First-principles data

Compound  Space group  Case  Functional  Remark  net magnetic moment μ [Bohr magnetons per atom]
AlCo3V2  P4/mmm, #123  -  r²SCAN  -  0.7
Al3IrFe2  P4/mmm, #123  -  r²SCAN  -  0.2
Bi4RuMn  P2/m, #10  -  r²SCAN  not the ground state  0.7
AgMn2GaSe4  I-42m  on the lattice of AgCd2GaSe4  PBEsol  -  1.2
Ir8MoCr  P4/m, #83  -  PBEsol  -  0.1
Al3VZr2  R-3m, #166  uniaxial strain ∥ [0001]: +2.4%  TM  -  0.1
V3S2Se4  P-3m1, #164  constrained to the Sn3S2Se4 lattice  optB88-vdW  -  0.4
Bi2CoO6  P-31m, #162  uniaxial strain ∥ [0001]: +1.6%  r2SCAN+rVV10  -  0.3
Co2Cr  Immm, #71  -  HSE06  doubtful: the cell isn't fully relaxed  1.2
NiMg3O4  Pm-3m, #221  -  r²SCAN  -  0.0
Al2Cr3Ti  P4/mmm, #123  -  MS1  -  1.2
WMnSrBaO6  F-43m, #216  -  HSE12s  -  0.5